{"compound": "Ga3AsSbP", "space_group": "Cm", "method": "DFT (PBEsol)", "formation energy [eV per atom]": -0.2}
{"compound": "W2Mo", "space_group": "I4/mmm", "method": "MACE-MPA-0 (machine-learned potential)", "formation energy [eV per atom]": 0.0}
{"compound": "SrLa2S2Se2", "space_group": "Cc", "method": "PBE+D3(BJ)", "formation energy [eV per atom]": -2.3}
{"compound": "Mg2TiSnO6", "space_group": "R3", "method": "DFT-LDA", "formation energy [eV per atom]": -2.7}
{"compound": "CsCl-type MgAu", "method": "DFT (PBE)", "formation energy [eV per atom]": -0.6}
{"compound": "SnPb2Ge3Se6", "system": "2D sheet", "method": "DFT (PBE)", "formation energy [eV per atom]": -0.3}
{"compound": "Al3V3N8", "space_group": "R3", "method": "revTPSS", "remark": "doubtful: it includes the strain energy of another functional's geometry", "formation energy [eV per atom]": -0.7}
{"compound": "Ti2AlGaO6", "space_group": "R3", "method": "DFT (PBEsol)", "formation energy [eV per atom]": -2.6}
{"compound": "WC-type niobium nitride", "method": "DFT (PBEsol)", "formation energy [eV per atom]": -1.4, "measured": "NbN (phase not stated): formation enthalpy -56.2 kcal/mol, or -1.22 eV/atom (298 K)"}
{"compound": "SnW3S4Se4", "space_group": "P-6m2", "method": "rVV10", "formation energy [eV per atom]": -0.5}
{"compound": "boron nitride (BN)", "space_group": "P-6m2", "system": "2D sheet, 1 layer thick", "method": "rVV10", "formation energy [eV per atom]": -1.3}
{"compound": "AgCuAs2S2", "space_group": "Pmn21", "method": "DFT (PBE)", "formation energy [eV per atom]": -0.1}
{"compound": "Ga2TeS", "space_group": "R3m", "method": "SCAN", "remark": "doubtful: it includes the strain energy of another functional's geometry", "formation energy [eV per atom]": -0.5}
{"compound": "alpha-tin selenide", "system": "2D sheet, 1 layer thick", "method": "r2SCAN meta-GGA", "remark": "doubtful: it includes the strain energy of another functional's geometry", "formation energy [eV per atom]": -0.4}
{"compound": "MoPBr", "space_group": "P63mc", "method": "optB88-vdW", "remark": "doubtful: it includes the strain energy of another functional's geometry", "formation energy [eV per atom]": -0.4}
{"compound": "Sc2AlIn3N6", "space_group": "P1", "method": "MACE-MPA-0 (machine-learned potential)", "formation energy [eV per atom]": -0.8}
{"compound": "TaNbN2", "space_group": "P-6", "method": "SevenNet-0 (machine-learned potential)", "formation energy [eV per atom]": -0.9}
{"compound": "Ti2PBr", "space_group": "P-6m2", "method": "SevenNet-l3i5 (machine-learned potential)", "formation energy [eV per atom]": -0.9}
{"compound": "GeCSi10", "space_group": "Cm", "method": "DFT (PBEsol)", "remark": "doubtful: it includes the strain energy of another functional's geometry", "formation energy [eV per atom]": 0.1}
{"compound": "α-SnS", "space_group": "Pnma", "system": "sheet, 1 layer", "method": "PET-MAD-S 1.6 (machine-learned potential)", "remark": "doubtful: it includes the strain energy of another functional's geometry", "formation energy [eV per atom]": -0.4}
{"compound": "CoNi2PdGe2Si2", "space_group": "Pm", "method": "SevenNet-0 (machine-learned potential)", "formation energy [eV per atom]": -0.4}
{"compound": "BiSbSeTe2", "space_group": "P2/m", "method": "r²SCAN+D3(BJ)", "formation energy [eV per atom]": -0.3}
{"compound": "Sn2GeSe6", "space_group": "P-31m", "system": "2D sheet, 1 layer thick", "method": "r²SCAN+D3(BJ)", "formation energy [eV per atom]": -0.3}
{"compound": "VW2NbS8", "space_group": "Pmm2", "method": "DFT (PBE)", "remark": "doubtful: it includes the strain energy of another functional's geometry", "formation energy [eV per atom]": -0.9}